First-principles data

HfO2 (Pca21), Sr on Hf's site next to interstitial H, charge -3, C1 symmetry, local vibrational mode: the 2nd highest of 3 / DFT-r2SCAN / harmonic frequency shift on replacing the defect's hydrogen with deuterium -356.2 1/cm / harmonic H/D frequency ratio with the defect's H replaced by D 1.381
cubic Y2O3 (Ia-3), Ge on Y's site next to interstitial O, charge +1, C1 symmetry, local vibrational mode: the only one found about its light atoms, mainly a stretch of O-O / DFT-r2SCAN (remark: its lab check passed, but had no case like this) / ν_harm(¹⁸O) − ν_harm(¹⁶O) for isotopic substitution of the defect O -23.1 1/cm / change in harmonic vibrational wavenumber when one ¹⁶O located 1.47 Å from the defect's oxygen is replaced by ¹⁸O -26.6 1/cm
zinc-blende InP (F-43m), complex of a N-for-P substitution and a Be-for-In substitution (N_{P}–Be_{In}), charge +2, Cs symmetry, local vibrational mode: the 4th highest of 9 found about its light atoms / DFT-r2SCAN / harmonic ¹⁴N → ¹⁵N isotope shift for the defect N atom -0.2 1/cm
3C-SiC, complex of a B-for-Si substitution and a B-for-Si substitution (B_{Si}–B_{Si}), 3C polytype, charge -1, Cs symmetry, local vibrational mode: the 2nd highest of 4, mostly of atoms other than the defect's B and B, in a phonon gap / DFT-r2SCAN (remark: its lab check passed, but had no case like this) / harmonic isotope shift for ¹¹B → ¹⁰B at both B atoms of the defect 1.9 1/cm / ¹²C→¹³C isotope shift of the harmonic frequency for one C atom 1.67 Å from the defect's B -17.4 1/cm
hexagonal GaN, complex of a B-for-Ga substitution and an Al-for-Ga substitution (B_{Ga}–Al_{Ga}), charge +1, Cs symmetry, local vibrational mode: the 7th highest of 10 found about its light atoms, in a phonon gap / DFT-r2SCAN (remark: its lab check passed, but had no case like this; further local modes may be missing) / harmonic vibrational frequency shift on substituting ¹⁰B for the defect's ¹¹B 3.1 1/cm